First-principles data

Within r²SCAN+rVV10, boron in an interstitial position (B_i) in ordered AlSb0.75As0.25 (P-43m, #215) (an ordered alloy) is found to have a Bader charge on B for defect charge state q = +1 of -1.12 e, a Bader charge on B for defect charge state q = 0 of -1.04 e and a Bader charge on B for defect charge state q = -1 of -1.30 e.